DFT results

formula & space group & method & remark & result \\
\hline
Y$_{6}$PdSi$_{2}$ & P-62m & DFT (r2SCAN) & - & bulk modulus 67 GPa \\
ZrAgZn$_{11}$ & C2/m & DFT (r2SCAN) & - & interband ε2 (3 eV) 27; interband ε2 (5 eV) 5.2 \\
YSc2Ag & Pnma & DFT (r2SCAN) & - & unscreened plasma energy of free electrons 1.33 eV; least unscreened plasma energy over polarisations 1.14 eV; lowest plasmon 12.09 eV; plasmonic quality −ε1/ε2 at 633 nm 0.22; sunlight absorbed by an opaque piece 43 %; daylight through a 10 nm film 29 % \\
Mg$_{14}$MnAl & Amm2 & DFT (r2SCAN) & - & magnetisation 0.13 T; spin polarisation at Fermi level -11 % \\
MoMnIr$_{2}$ & P4/mmm & DFT (r2SCAN) & - & site moments (Mo) -0.90 μB; site moments (Mn) 2.95 μB; site moments (Ir) -0.21 μB \\
C$_{32}$H$_{22}$CuN$_{8}$O$_{4}$S$_{4}$ & P1 & r²SCAN+rVV10 & - & electron mass (along c) 1.8 m_e; electron mass (at 3° from a) 11 m_e \\
K$_{2}$MnSb$_{2}$Se$_{6}$ & C2/m & r²SCAN+rVV10 & - & mean Bader basin volume (K) 22.5 Å³; mean Bader basin volume (Mn) 11.3 Å³; mean Bader basin volume (Sb) 20.9 Å³; mean Bader basin volume (Se) 34.9 Å³ \\
Mg$_{3}$Ni$_{6}$Ga$_{2}$ & Im-3m & DFT (r2SCAN) & - & mean Bader basin volume (Mg) 7.7 Å³; mean Bader basin volume (Ni) 15.3 Å³; mean Bader basin volume (Ga) 18.6 Å³ \\
PbCuF$_{6}$ & P-1 & DFT (r2SCAN) & - & energy above hull 0.0 meV/atom; cohesive energy 3.49 eV/atom; density 5.79 g/cm³; formation energy with spin-orbit coupling -1.954 eV/atom \\
Sr$_{3}$Al$_{2}$ & Cmmm & DFT (r2SCAN) & - & colour CIELAB (L*) 76; colour CIELAB (a*) 0.00; colour CIELAB (b*) -1; colour CIELAB (C*) 1 \\
Pd6InSb & P4/mmm & DFT (r2SCAN) & - & electrons per atom (filled shells, Pd 4d) 9.4; band centre from the Fermi level (filled shells, Pd 4d) -2.68 eV; electrons per atom (filled shells, In 5s) 1.2; band centre from the Fermi level (filled shells, In 5s) -5.80 eV; electrons per atom (filled shells, In 5p) 1.9; band centre from the Fermi level (filled shells, In 5p) -3.68 eV \\
K2CdP2O7 & C2/c & DFT (r2SCAN) & - & electron density of states mass 0.52 m_e; effective density of conduction states at 300 K 9.5e+18 per cm³; distance to the next conduction band 0.68 eV; hole mass 3.6 m_e; hole density of states mass 3.1 m_e; effective density of valence states at 300 K 1.3e+20 per cm³ \\
TiPd4Zn2Sn & P4/mmm & DFT (r2SCAN) & - & states at the Fermi level 0.61 per eV per atom \\
RbGdTe$_{4}$ & P4/nbm & r²SCAN+rVV10 & - & field gradient Vzz (Rb) -1.73 ×10²¹ V/m²; field gradient's asymmetry (Rb) 0.01; quadrupole coupling size (Rb) 5.57 MHz; highest NQR line (Rb) 2.79 MHz; field gradient Vzz (Gd) 3.53 ×10²¹ V/m²; field gradient's asymmetry (Gd) 0.01 \\
rhombohedral Ag₆RuF₁₂ & R3̄ & DFT (r2SCAN) & - & bulk over shear modulus 5.82; longitudinal sound speed 3.28 km/s; transverse sound speed 1.23 km/s; mean sound speed 1.39 km/s; Debye temperature 168 K; minimum lattice thermal conductivity 0.52 W/(m K) \\
Mn$_{3}$Te$_{4}$ & C2/m & DFT (r2SCAN) & metallic, and in good metals electrons carry most of the heat & bulk over shear modulus 2.84; longitudinal sound speed 3.34 km/s; transverse sound speed 1.64 km/s; mean sound speed 1.84 km/s; Debye temperature 184 K; minimum lattice thermal conductivity 0.42 W/(m K) \\